Computed values

r2SCAN+U run on Sn₃Mn₂O₈ (P6₃mc) finished: mass density = 5.92 g/cm3, energy relative to the most stable decomposition products = 52 meV per atom
r2SCAN run on Ti5Fe3 (Im-3m) finished: maximum local magnetic moment = 2.09 μB, Js = 0.13 T, Fermi-level spin polarization magnitude = 36.1 %
r2SCAN+U run on Fe₄P₃O₁₂ (Cc) finished: total magnetic moment per atom = 0.0 μB/atom
AFQMC on cohesion (against r2SCAN+rVV10) run on BaLi₂GeSe₄ (I4̄2m) finished: auxiliary-field quantum Monte Carlo correction to the cohesive energy = -0.08 eV/atom